Crystal  System  Method  Remark  Only stable charge state within the gap of amorphous In2O3 [e]
oxygen vacancy near the a-HfO2/a-In2O3 interface  at a depth of 2.4 Å in amorphous In2O3 from interface 1, 4-fold coordinated by In  DFT-r2SCAN  one site in one model; shallow levels aren't counted; a lower structure may be missing  2